{"formula": "amorphous Sc0.8Hf0.2O1.6 on 4H-SiC", "xc": "r2SCAN with hybrid band edges", "remark": "a learned potential made the glass", "valence band offset (barrier for holes from 4H-SiC into Sc0.8Hf0.2O1.6) [eV]": 2.29}
{"formula": "P4/mmm MnPt(001) on Cmcm LaRh(010)", "xc": "r2SCAN+rVV10", "W_sep [J m⁻²]": 3.19, "shortest interatomic distance across the interface [Å]": 2.99, "contact potential [eV]": 2.24}
{"formula": "F-43m CdS(100) on F-43m InP(100), fit 2", "xc": "r2SCAN+rVV10", "valence-band edge of CdS above that of InP [eV]": -0.50, "measured": "the interface of InP with CdS: valence band offset 0.77 eV (in size, (100) face, crystalline CdS on InP(100), photoemission)"}
{"formula": "RuO2 on top of AlN(0001)", "xc": "r2SCAN with HSE06 band edges", "remark": "this method failed its lab check", "Schottky barrier Φn [eV]": 4.64, "Schottky barrier Φp [eV]": 0.97}
{"formula": "crystalline W3Au/Al2O3 interface", "xc": "DFT (r2SCAN)", "remark": "a learned potential made the glass; this method failed its lab check", "eWF [eV]": 4.614}
{"formula": "Pt2Ga3 on Si(110)", "xc": "DFT (r2SCAN)", "specific interface energy γi [J m⁻²]": 0.53}
{"formula": "IrGe on top of 6H-SiC(000-1)", "xc": "DFT (r2SCAN)", "specific interface energy γi [J m⁻²]": 1.25}
{"formula": "cubic ZnGa2O4(111)/trigonal BaZnO2(0001) interface", "xc": "r2SCAN+rVV10 with HSE06 band edges", "valence-band edge of ZnGa2O4 above that of BaZnO2 [eV]": -0.74, "conduction-band edge of ZnGa2O4 above that of BaZnO2 [eV]": -0.30}
{"formula": "P21/c La2SiO5(010) on C2/c Y2GeO5(20-1)", "xc": "r2SCAN+rVV10 with HSE06 band edges", "valence-band edge of La2SiO5 above that of Y2GeO5 [eV]": 0.46, "conduction-band edge of La2SiO5 above that of Y2GeO5 [eV]": 0.84}
{"formula": "Rh(111)/MgGa2O4(001) (spinel structure)", "xc": "r2SCAN+rVV10", "remark": "this method failed a lab check: a work of adhesion's change between two substrates", "W_sep [J m⁻²]": 1.11, "interfacial work of adhesion (bounded above by 2γ of the metal) [J m⁻²]": 1.11, "contact angle θ [deg]": 126}
{"formula": "orthorhombic SrCaSn(100)/tetragonal MgF2(101) junction", "xc": "r2SCAN+rVV10", "W_sep [J m⁻²]": 0.57, "shortest interatomic distance across the interface [Å]": 2.31, "interface dipole Δ [eV]": -0.38}
{"formula": "crystalline Ti3Au/HfO2 interface, interfacial oxygen 4.5 nm⁻²", "xc": "r2SCAN with HSE06 band edges", "remark": "a learned potential made the glass; doubtful", "Schottky barrier Φp [eV]": 4.286}
{"formula": "Ge in place of Si at the interface of TaSi2(10-10) on Si(001)", "case": "1.12×10¹⁴ per cm²", "xc": "hybrid DFT (HSE06)", "remark": "an idealized interface; the same calculation in r2SCAN failed its lab check", "change in n-type Schottky barrier height (doped − undoped) [eV]": -0.01}
{"formula": "hexagonal C(0001)/orthorhombic ScAlN2(010) [wurtzite (10-10)] junction", "xc": "r2SCAN+rVV10", "shortest interatomic distance across the interface [Å]": 2.87, "interface dipole Δ [eV]": 0.79}
{"formula": "cubic Cu3Au(111)/orthorhombic TiGe2(010) junction", "xc": "r2SCAN+rVV10", "W_sep [J m⁻²]": 2.45, "shortest interatomic distance across the interface [Å]": 2.38, "contact potential [eV]": 0.52}
{"formula": "cubic Ta(110)/cubic Co3O4(110) stack", "xc": "r2SCAN+rVV10 with HSE06 band edges", "remark": "this method failed a lab check: a barrier's change between two metals on one substrate", "Schottky barrier Φn [eV]": 1.45, "Schottky barrier Φp [eV]": 1.76}